First-principles data

HSE06-D3(BJ)//r2SCAN+rVV10 gives the reaction O-H* + Ru(EtCp)2 → O-Ru(EtCp)* + EtCpH (Ru(EtCp)2 = bis(ethylcyclopentadienyl)ruthenium) at a full inhibitor layer of 1,3-diisopropylimidazol-2-ylidene (bound by IiPr + H* → C9H17N2*; 0.7 per nm²) on a-SiO2 (4.1 OH/nm²) (slab cell with a surface area of 1.45 nm²) (remark: not checked against measurements; one patch of a glass that a learned potential made; the slab has a lower form) a transition-state energy (relative to the separated reactants) of 1.12 eV, an activation barrier (from the adsorbed state) of 2.08 eV, a reaction energy (from the separated reactants to the adsorbed products) of 0.43 eV and a reaction energy (from the separated reactants to the separated products) of 2.14 eV.